* an interstitial O2 molecule in amorphous In-Ga oxide (In:Ga = 1:5), at a site beside a void where it rests at charge 0 as a triplet O2 molecule, with O bonded to In at 2.55 Å, and O bonded to no metal, Fermi level at the conduction band minimum, against O2 gas: HISS (remark: a learned potential made the glass; not checked against measurements, and a related check on crystals missed; without dispersion; one site in one model) formation energy (charge -1) -0.21 eV, formation energy (charge -2) -1.44 eV
* dehydrated amorphous SiO2 with strained, exposed Si sites and 1.4 free OH/nm², C atom (bonded to H, 2 C and Co; one of 5 alike) of intact adsorbed CoCp(CO)2, surface coverage 0.69 nm⁻²: HSE06 ΔSCF on r2SCAN+rVV10 geometries (remark: its lab check passed, but had no case like this; one small patch, and a learned potential made the glass; the surface is metastable, as it has a lower form; at best metastable, as a reacted form is lower) core-level C 1s binding energy (from the vacuum level of the adsorbate-free surface, calibrated to one measured line) 291.73 eV
* amorphous HfO2 and amorphous SiO2 between TiN(001) electrodes with 1.7 more O per nm², N atom (bonded to 6 Ti at 2.09 to 2.13 Å; 3.5 Å from the defect's centre; 2.1 Å into the electrode from the electrode's outer plane against the amorphous HfO2) at interstitial H (3.2 Å into the electrode from the electrode's outer plane against the amorphous HfO2) in a stack: LAK ΔSCF on r2SCAN geometries (remark: atoms' shifts narrowly missed their lab check; one small model of the interface; the stack has a lower, rebuilt form) core-level N 1s binding-energy shift (relative to the same atom without the defect) -0.07 eV
* amorphous indium gallium oxide with an atomic In:Ga ratio of 2:1, In atom (bonded to 5 O; 3.21 Å from the defect) at an O vacancy (charge 0; the missing O was bonded to 1 In and 2 Ga; nearest metals In at 1.5 Å, Ga at 1.9 Å, In at 3.2 Å, Ga at 3.2 Å and Ga at 3.4 Å): LAK on r2SCAN geometries (remark: such values missed their lab check, which had only other elements; a learned potential made the glass; includes a lasting rearrangement of the glass) quadrupole coupling C_Q of ¹¹⁵In -203 MHz